With GFN1-xTB (tight binding), we obtain for hexagonal HfMo₃S₈ (P-6m2, No. 187) (on the lattice of TiMo3S8) (remark: doubtful: it relaxed to a cell whose proportions differ from the given one's by over 8%) a computed band gap of 0.58 eV.

With MS2, we obtain for TaVCo6 (P-6m2) (at 4 GPa) a density of states within about 0.2 eV of the Fermi level of 0.689 states/eV per atom.

With PET-OMat-S (machine-learned potential), we obtain for tetragonal Ga₄AlAs₅ (I-4, No. 82) a formation energy of -0.36 eV/atom.

Calculations on trigonal WMoSeTe₂S (P3m1, No. 156) (+1.5% biaxial strain in the (0001) plane, other dimensions held) with PBEsol yield a computed smallest direct gap of 0.678 eV.

With GW (G0W0 from PBE), we obtain for HfPtS2Se2 (Pm) (+1.5% shear strain between [010] and [100]) a computed smallest direct gap of 1.397 eV.

With HSE06@PBE, we obtain for a 2D sheet of Al₂BN₃ (+1% biaxial strain in its plane) an ionization potential of 6.19 eV.

Calculations on NaAg (Fd-3m) with MS2 yield a density of states within about 0.2 eV of the Fermi level of 0.301 states/eV per atom and a mean Fermi velocity of 9.161 10⁵ m/s.

Calculations on monoclinic AgGaSeTe (Cc, No. 9) (+2.4% biaxial strain in the (001) plane, other dimensions held) with GLLB-SC yield a computed smallest direct gap of 0.697 eV.

With r²SCAN+rVV10, we obtain for wurtzite GeC (P6₃mc, No. 186) a computed smallest direct gap of 3.121 eV.

Calculations on cubic Hf₃TaC₄ (Pm-3m, No. 221) with r²SCAN yield a Poisson's ratio (Hill average) of 0.195, a longitudinal speed of sound in a polycrystal of 6.522 km/s, a transverse speed of sound in a polycrystal of 4.015 km/s and an elastic Debye temperature of 575.5 K.

Calculations on beta-Si3N4 (P63/m) with PBEsol+D3 yield a computed band gap of 3.92 eV. Experiment gives Si3N4 (amorphous) a band gap of 5.0 eV (stoichiometric).

With LAK, we obtain for trigonal MgGe₂TiTe₅ (P3m1, No. 156) (+1.5% shear strain between [1-100] and [0001]) a density of states within about 0.2 eV of the Fermi level of 0.317 states/eV per atom, a spin polarisation near the Fermi level of 54.32 % and a largest spin moment on one atom of 0.366 μB.

With PBE, we obtain for Cr7Cd2Sn6 (P2/m) a magnetic moment of 0.18 μB/atom.

Calculations on B1 BaS (+2% uniaxial strain along [001], other dimensions held) with PBEsol yield a lowest optical phonon at the zone centre (negative if imaginary) of 119.7 cm⁻¹ and a mean electronic relative permittivity of 4.948. As measured, unstrained BaS (rock-salt, Fm-3m) has an electronic permittivity of 4.64.

Calculations on rhombohedral Pb₂SSe (R-3m, No. 166) with PW91 yield a formation energy of -0.64 eV/atom.

Calculations on CuIn4 (I4/mmm) (+1% uniaxial strain along [001]) with PBE yield a volume of 23.7 Å³/atom.

With PBE, we obtain for tetragonal Pb₂CGe (P-4m2, No. 115) (remark: without LO-TO splitting) a highest zone-center phonon of 409 cm-1.

Calculations on CdZnTe2 (R3m) with PBEsol yield a density of 5.796 g/cm³, a mean distance to the nearest neighbour of 2.676 Å, a lattice constant a of 4.433 Å, a lattice constant c of 21.87 Å and a mean distance from the Zn site to its 4 nearest neighbours of 2.667 Å.

With r²SCAN, we obtain for orthorhombic Pb₂STe (Pmm2, No. 25) (remark: doubtful) a hole mass (harmonic mean over directions) of 0.145 m_e.

With PBE+D3(BJ), we obtain for trigonal Al₃PAs₂ (P3m1, No. 156) (remark: without LO-TO splitting) a highest zone-center phonon of 435 cm-1.

Calculations on 2H-WS₂ with PET-OMat-S (machine-learned potential) (remark: doubtful: it includes the strain energy of another functional's geometry) yield a formation energy of -0.81 eV/atom. As measured, WS2 (P63/mmc) has a formation enthalpy of -259.4 kJ/mol, or -0.8962 eV/atom (C7, 298.15 K).

Calculations on monoclinic GaAsP₂Se₆ (P2₁, No. 4) (+2% biaxial strain in the (100) plane) with PBEsol yield a lattice constant a of 6.551 Å, a lattice constant b of 7.572 Å, a lattice constant c of 9.889 Å, a density of 4.608 g/cm³, a mean distance to the nearest neighbour of 2.291 Å and a shortest distance from Se to its first shell of neighbours of 2.150 Å.

Calculations on trigonal Cu₂CdSnO₄ (P-3m1, No. 164) (+0.8% biaxial strain in the (11-20) plane) with LDA yield a volume of 14.1 Å³/atom.

Calculations on Sn4C3Ge (P3m1) with rev-vdW-DF2 yield a density of states within about 0.2 eV of the Fermi level of 0.262 states/eV per atom.